{"compound": "native copper oxide modeled as Cu₂O(100) with 5.6 bridging OH nm⁻²", "system": "MoCl5 adsorbed on a full inhibitor layer of butylphosphonic acid (bound by BuPO3H2 + OH* → PC4H10O3* + H2O; 5.6 per nm²), less one molecule per cell,, in-plane cell area 1.43 nm², pressure of the gas 10 Pa", "method": "transition-state theory on HSE06-D3(BJ)//r²SCAN+rVV10", "remark": "not checked against measurements; its electronic state is in doubt; the adsorbed precursor is ionized, so this holds only at about one per cell; the reference layer relaxed to a lower form; with estimated vibrations", "log10 of the equilibrium fractional coverage by the intact molecule, ignoring reactions (400 °C)": -6.3}
{"compound": "diamond cubic silicon", "system": "substitutional Se, charge state +1, 1 unpaired electron, free-carrier scattering neglected, defect concentration 1 × 10²⁰ cm⁻³", "method": "HSE06 (partly with r²SCAN force constants) + T-matrix and Boltzmann transport", "remark": "the same calculation in r2SCAN missed its lab check on dopants that give free carriers; leaves out scattering by the defect's spin or reorientation; from a small supercell, whose images affect the defect strongly", "reduction of the lattice thermal conductivity at 300 K [%]": 56, "added thermal resistivity at 300 K [m K/kW]": 7.3}
{"compound": "amorphous InGaZnO₄ with 6.9×10¹⁴ OH/cm²", "system": "reaction O-H* + SiMe3(NMe2) → O-SiMe3* + HNMe2 (SiMe3(NMe2) = (dimethylamino)trimethylsilane), surface cell area 1.16 nm²", "method": "r²SCAN+rVV10", "remark": "one patch of a glass that a learned potential made; the slab has a lower form", "length of the new Si-O bond in the product [Å]": 1.67}
{"compound": "atomic Rh adsorbed on Rh(111) precovered with 4.0 I per nm²", "system": "1.01 nm² cell", "method": "optB88-vdW//rev-vdW-DF2", "remark": "the same calculation in rev-vdW-DF2 missed its lab check on clean surfaces", "formation energy (against Rh(s)) [eV]": 1.12, "change in adsorption energy from the clean surface (positive if weaker) [eV]": -0.35}
{"compound": "free pair of neutral sodium and calcium atoms", "system": "lowest-energy spin-unrestricted solution found", "method": "scalar-relativistic r²SCAN", "net number of unpaired spins (0.125 Å apart)": 1, "net number of unpaired spins (0.15 Å apart)": 1, "net number of unpaired spins (0.2 Å apart)": 1, "net number of unpaired spins (0.25 Å apart)": 1, "net number of unpaired spins (0.3 Å apart)": 1, "net number of unpaired spins (0.35 Å apart)": 1}
{"compound": "a-Al₂O₃ with OH coverage of 7.2 nm⁻²", "system": "C atom (in C12H33HfN4; bonded to 2 H, N and C; C-N 1.46 Å, C-C 1.53 Å; one of 3 alike) of reacted Hf(NEtMe)4 (turned into C12H33HfN4 (with H from the slab, on O)), coverage 0.45 × 10¹⁴ cm⁻²", "method": "r²SCAN ΔSCF on r²SCAN+rVV10 geometries", "remark": "not checked against measurements; one small patch, and a learned potential made the glass; the surface is metastable, as it has a lower form; other products may be lower", "core-level C 1s binding-energy shift (relative to C bonded to 2 H, N and C in gaseous Hf(NEtMe)4) [eV]": -0.05, "initial-state part of the C 1s shift (relative to C bonded to 2 H, N and C in gaseous Hf(NEtMe)4) [eV]": 0.52, "final-state (screening) part of the C 1s shift (relative to C bonded to 2 H, N and C in gaseous Hf(NEtMe)4) [eV]": -0.57}
{"compound": "cobalt disilicide", "space_group": "Fm3̄m", "system": "(311) cleavage, C1 fluorite lattice, split at a 0.40 Å interlayer gap into cobalt-terminated and silicon-terminated halves", "method": "r2SCAN meta-GGA", "remark": "may be of another magnetic state; r2SCAN probably overstates the clean faces' magnetism", "traction (at a rigid opening of 0.15 Å) [GPa]": 18.1, "traction (at a rigid opening of 0.3 Å) [GPa]": 27.5, "traction (at a rigid opening of 0.45 Å) [GPa]": 31.1, "traction (at a rigid opening of 0.51 Å) [GPa]": 31.4, "traction (at a rigid opening of 0.6 Å) [GPa]": 31.1, "traction (at a rigid opening of 0.8 Å) [GPa]": 28.5}
{"compound": "amorphous oxide of Ga and Zn in the atomic ratio 1:1", "system": "O atom (bonded to 2 Ga and 1 Zn at 1.79 to 2.37 Å), melt-quench model no. 1, without defects", "method": "LAK on r²SCAN geometries", "remark": "such values missed their lab check; a learned potential made the glass", "quadrupole coupling C_Q of ¹⁷O [MHz]": 3.81}